Crystal; System; Method; Remark; Result
reaction Ni(acac)* → Ni* + acac* on Ni(111); acac: acetylacetonate; harmonic transition-state theory on RPBE//rev-vdW-DF2; -; "log₁₀ of the forward rate constant kf (s⁻¹) at 200 °C -6.5; log₁₀ of the forward rate constant kf (s⁻¹) at 300 °C -3.4; log₁₀ of the forward rate constant kf (s⁻¹) at 400 °C -1.2; log10 of the reverse rate constant in s⁻¹ at 300 °C, per site at unit coverages 9.5"
TiN (100), bare; "reaction [C6H6N]* + Mo(NtBu)2(NMe2)2 → NMe2* + [C6H6N]Mo(NtBu)2(NMe2) (Mo(NtBu)2(NMe2)2 = bis(tert-butylimido)bis(dimethylamido)molybdenum) at a full inhibitor layer of aniline (bound by aniline → C6H6N* + ½ H2; 4.5 per nm²), 1.78 nm² cell, gas at 10 Pa"; transition-state theory on rev-vdW-DF2//r²SCAN+rVV10; "not checked against measurements; from a constrained structure, not a true saddle; its electronic state is in doubt; the final products' energy is unknown; with estimated vibrations"; "log10 of the net turnover frequency in s⁻¹ at 150 °C, neglecting competing reactions -74.1; log10 of the net turnover frequency in s⁻¹ at 250 °C, neglecting competing reactions -61.3; log10 of the net turnover frequency in s⁻¹ at 350 °C, neglecting competing reactions -52.6"
H-Si(100) surface (2×1, 1 H on each dimer atom); etch step (*Si)2(*SiH)SiH + NF2(g) → (*Si)2(*SiH)Si• + NHF2(g) (NF2• taking H), 1.18 nm² cell; transition-state theory on HSE06-D3(BJ)//r²SCAN+rVV10 with a CCSD(T) cluster correction; "this method missed its lab check on barriers; semilocal DFT tends to lower or remove radicals' barriers"; "log10(r/s⁻¹) for barrier crossing per vacant site from the gas at 1 Torr and 25 °C -7.7; log10(r/s⁻¹) for barrier crossing per vacant site from the gas at 1 Torr and 250 °C -3.3; log10(r/s⁻¹) for barrier crossing per vacant site from the gas at 1 Torr and 600 °C -0.7; log base 10 of the per-second reaction rate constant of the adsorbed species at 25 °C 0.9"
GaN; F in an interstitial position, charge -1, no free-carrier scattering, 1e20 defects/cm³; r²SCAN + T-matrix and Boltzmann transport; "this method missed its lab check on dopants that give free carriers; the defect's scattering is probably a little low"; "lattice thermal conductivity perpendicular to the c axis at 300 K 163 W m⁻¹ K⁻¹; c-axis lattice thermal conductivity κL at 300 K 162 W m⁻¹ K⁻¹"